Calculated properties

| formula | space group | system | functional | computed energy band gap [eV] |
|---|---|---|---|---|
| La2Zr2O7 | Fd-3m | +1.5% uniaxial strain along [001] | HSE06 | 5.6 |
| AlBN2 | Amm2 | - | r²SCAN+rVV10 | 3.5 |
| AlInAg2Se4 | C2, No. 5 | - | PBE0 | 2.2 |
| MoWTiSi6 | Fmm2, No. 42 | - | PBE+SOC | 0.0 |